## third intermediate (INT3) in the aqueous cleavage of the Si-N bond of Si(NHSiH3)F2-NHSiH3, a silicon nitride cluster model, by the H2F3⁻ anion, 3 further explicit waters, etchant at 1 mol/L, associative path; at this point: adduct
ωB97M-V/SMD//B3LYP-D4 results
bond order (Wiberg) of the Si–N linkage to the departing fragment: 0.59
central Si atomic charge (IAO): 1.92 e
q_IAO(leaving N): -1.15 e

## third transition state in the aqueous cleavage of the Si-N bond of Si(NHSiH3)(OH)2-NHSiH3 (a cluster model of silicon nitride) by F⁻ with NH4⁺, 3 further explicit waters, etchant at 1 mol/L, its parts already together, associative path; at this point: Si-N breaks
ωB97M-V/SMD//B3LYP-D4 results
bond order (Wiberg) of the Si–N linkage to the departing fragment: 0.20
central Si atomic charge (IAO): 1.88 e
q_IAO(leaving N): -0.98 e